Simulation summary

Calculations on an O atom (bonded to 2 In and 1 Zn at 1.94 to 2.17 Å) in InGaZnO4 quenched into the amorphous state at 270 K ps⁻¹ (quenched, defect-free, sample ID 8) with HSE06 on r2SCAN geometries (remark: such values missed their lab check; a learned potential made the glass) yield a ¹⁷O quadrupole coupling C_Q (eQV_zz/h) of 4.40 MHz.